When hexagonal CuZrSn [No. 186] is calculated with hybrid DFT (HSE06) (remark: doubtful: it includes the strain energy of another functional's geometry), the formation energy is -0.5 eV/atom. We ran hybrid DFT (HSE06) on orthorhombic Fe₂BiSbO₈ [No. 71] (remark: not the ground state) and found that its formation energy is -1.3 eV/atom.